Computed values

Task: estimate the HSE result for P on Si's site with added H near the interface of SiO2 on the polar faces of 4H-SiC (0.8 Å into the 4H-SiC from interface 1, the Si face, (0001), of 4H-SiC against SiO2) (remark: one site in one model; shallow levels aren't counted; its depth differs with its charge).
Answer: stable charge state q at E_F = E_V (4H-SiC) 2 e and most stable charge state when E_F lies at the CBM of 4H-SiC 0.00 e